DFT results

crystal & symmetry & case & functional & remark & result \\
\hline
La1 Pt1(010) surface & Cmcm & - & r2SCAN+rVV10 & - & surface energy γ 1.02 J/m² \\
LiPtInPb & F-43m & (110) surface & r2SCAN+rVV10 & - & WF 3.70 eV \\
fourfold-coordinated vacancy adjacent to two Ti dopants in ZrO2 at Δμ(O) = −2.45 eV & - & - & HSE06 & - & thermal ionisation energy of the first trapped electron 1.95 eV; first-electron relaxation energy 1.18 eV \\
CsCl-type ThAs(210) surface & - & - & PBE & - & WF 3.11 eV \\
monazite-type LaAsO4 & - & - & r2SCAN+rVV10 & - & net spin moment 0.00 μ_B/atom \\
In1 Pd2 Sr2(101) surface & C2/c & - & r2SCAN & - & surface energy γ 0.73 J/m² \\
F/Si3/H at a sheet electron density of 1.25×10¹³ cm⁻² & - & - & VASP (PBE, rigid bands) & - & Stark-effect gap shift ΔEg 29 meV; gate-stack CET 1.85 nm \\
Ba3 O5 Se1 Y2 & P4/mmm & - & r2SCAN & - & atomic volume 20.3 Å3/atom \\
RbAlMo2O8 & R-3 & - & r2SCAN & - & D_calc 3.71 g/cm3; ΔE vs. competing phases 25 meV per atom; cohesive energy 5.61 eV/atom \\
Ca1 Ru2 Si2 & I4/mmm & - & r2SCAN & - & atomic volume 16.9 Å3/atom \\
ZrSiO4 & I41/amd & - & HSE06 & - & theoretical smallest direct gap 6.73 eV \\
Th2PaSbO5 & P4/nmm & - & r2SCAN+rVV10 & - & atomic volume 16.3 Å3/atom \\
C1 N1 Th2(10-17) surface & R-3m & - & r2SCAN & - & surface energy γ 1.17 J/m² \\
Rh2 Ru1 S1 Te1 & P4mm & - & r2SCAN & - & net spin moment 0.00 μ_B/atom \\
Li3P & Fm-3m & (311) surface & r2SCAN+rVV10 & perhaps lowered by a distortion & surface energy γ 0.82 J/m² \\
NiPdBi2 & P-3m1 & - & r2SCAN & - & net spin moment 0.00 μ_B/atom \\